Computed values

amorphous InGaZnO4 of low density (5.53 g/cm³), Zn atom (neighbours O at 1.93, 1.95 and 1.95 Å; nearest metal Ga at 2.70 Å; 2.26 Å from the defect) at an O vacancy (charge +1; the missing O was bonded to 2 Ga and 3 Zn; nearest metals Ga at 1.6 Å, Zn at 2.3 Å, Zn at 2.4 Å, Ga at 2.4 Å and Zn at 2.4 Å) by r2SCAN meta-GGA (remark: not checked against measurements; a learned potential made the glass; the isotropic part lacks core polarization; this form is never the stable one in HSE06) -> isotropic ⁶⁷Zn hyperfine coupling 1.9 MHz, principal ⁶⁷Zn hyperfine value (smallest in size) 1.3 MHz, principal ⁶⁷Zn hyperfine value (middle in size) -2.8 MHz, principal ⁶⁷Zn hyperfine value (largest in size) 7.2 MHz